hybrid DFT (HSE06) run on Bi2MgSe4 (space group R-3m) finished: calculated Eg (direct) = 1.20 eV